First-principles data

## Cd2 K2 O3 (P21/c, #14)
DFT-r2SCAN results
hole mass (along b): 1.1 m_e
hole mass (at 9° from the normal to the bc plane): 1.4 m_e
hole mass (at 9° from c): 3.3 m_e

## La3 Mg1 S8 Y3 (R-3m, #166)
DFT-HSE06 results
calculated band gap: 0.00 eV

## Fr2 O3 Os1 (P63/mmc, #194)
r2SCAN+rVV10 results
calculated band gap: 1.89 eV

## Hf4 Rh3 Zn1 (I4/mmm, #139)
DFT-r2SCAN results
remark: metallic, and in good metals electrons carry most of the heat
bulk over shear modulus: 3.36
longitudinal sound speed: 4.03 km/s
transverse sound speed: 1.86 km/s
mean sound speed: 2.10 km/s
Debye temperature: 240 K
minimum lattice thermal conductivity: 0.64 W/(m K)